Simulation summary

Formula & Symmetry & Case & Method & Remark & Result \\
\hline
FeNi2Pt & Pmmm & +2.4% biaxial strain in the (001) plane, other dimensions held & AM05 & - & net magnetic moment μ 1.10 Bohr magnetons per atom \\
MnReSb2Yb & P3m1 & +1.5% uniaxial strain along [0001] & DFT (PBE) & - & cell volume per atom 23.1 Å^3/atom \\
Ti3HfCN3 & Amm2 & +2.25% biaxial strain in the (100) plane & vdW-DF-C09 & - & density of states within about 0.2 eV of the Fermi energy 0.361 states/eV per atom; strain-induced change in total energy 17.80 meV per atom; half-trace of the in-plane stress tensor (compression negative) 12.08 GPa \\
ordered Si0.5Sn0.5 & Cm & +1.5% uniaxial strain along [010], other dimensions held & GFN1-xTB (tight binding) & - & strain-induced change in total energy 1.980 meV per atom; longitudinal stress in uniaxial tension (+) or compression (−) 1.590 GPa \\
Ce2TeS & P4/mmm & - & PET-OMat-S (machine-learned potential) & - & cell volume per atom 28.4 Å^3/atom \\
W3Mo5N8 & Cm & +2% biaxial strain in the (001) plane & DFT (PBEsol) & - & distance from W to its farthest first-shell neighbor 2.236 angstrom; out-of-plane strain ε⊥ for the (001) orientation -1.399 % \\
O4Y2Zn & R3m & -1.5% biaxial strain in the (11-20) plane & DFT (PBE) & doubtful & harmonic mean of the directional hole effective masses 2.148 m0 \\
CdIn2S4 & Fd-3m & - & DFT (PBE) & doubtful: it includes the strain energy of another functional's geometry & formation energy from the elements -0.64 eV atom⁻¹ \\